DFT results

## W at the Σ11 (113)[1-10] symmetric tilt grain boundary in fcc Cu, one solute atom per 0.85 nm²
r²SCAN results
remark: not checked against measurements
surface segregation energy from a substitutional site in bulk Cu, solute at its most stable site on either fracture surface (negative if bound): -0.27 eV